1. cubic AlHfNiPd (space group F-43m): PBEsol D(E) averaged from about 0.2 eV below to about 0.2 eV above EF 0.650 states/eV per atom, Fermi velocity averaged over the Fermi surface 4.186 10⁵ m/s, total energy with respect to the P-3m1 structure 27.23 meV/atom
2. HgZn4S2Te3 (space group Cm): r²SCAN formation energy per atom -0.58 eV/atom
3. monoclinic CdLi₄N₂ (space group C2/m), +2.4% biaxial strain in the (0001) plane: r²SCAN a 6.376 Å, b 3.681 Å, c-axis length 7.125 Å, mass per unit volume 3.499 g/cm³, mean nearest-neighbour (NN) spacing 2.053 Å, minimum first-shell distance around Li 2.008 Å
4. trigonal C₂F₆Ni₆Si (space group P-31m): LDA D(E) averaged from about 0.4 eV below to about 0.4 eV above EF 0.169 states/eV per atom